{"compound": "rhombohedral C7Si5Ta2", "space_group": "R3m", "method": "r²SCAN", "heat of formation [eV atom⁻¹]": -0.1}
{"compound": "orthorhombic Ag5Pd5Sn2", "space_group": "Pmmm", "method": "rSCAN", "remark": "doubtful: it includes the strain energy of another functional's geometry", "heat of formation [eV atom⁻¹]": -0.2}
{"compound": "rhombohedral Cl2La2Sn", "space_group": "R-3m", "method": "PET-OMat-S+D3(BJ) (machine-learned potential)", "heat of formation [eV atom⁻¹]": -1.8}
{"compound": "rhombohedral Al4Co2IrNi", "space_group": "R-3m", "method": "DFT-LDA", "heat of formation [eV atom⁻¹]": -0.7}